DFT results

[DFT-PBEsol] MoN (P63/mmc), +1.5% uniaxial strain along [0001], other dimensions held: resistivity ρ at 300 K = 16.6 micro-ohm cm
[DFT-PBEsol] HfNbC2 (P-6m2): resistivity ρ at 300 K = 18.1 micro-ohm cm
[DFT-PBEsol] ScZrAl4 (F-43m): resistivity ρ at 300 K = 18.4 micro-ohm cm
[DFT-PBEsol] V3MoSi2 (Fmm2), in the Ta3MoSi2 lattice (remark: doubtful): resistivity ρ at 300 K = 129.4 micro-ohm cm
[DFT-PBEsol] Sn2GeSi (Cm): resistivity ρ at 300 K = 14.7 micro-ohm cm
[DFT-PBEsol] Sc4RuAg3 (P4/mmm): resistivity ρ at 300 K = 18.8 micro-ohm cm
[DFT-PBEsol] WC-type MoP: resistivity ρ at 300 K = 10.2 micro-ohm cm
[DFT-PBEsol] HfTiGeSi3 (C2): resistivity ρ at 300 K = 12.6 micro-ohm cm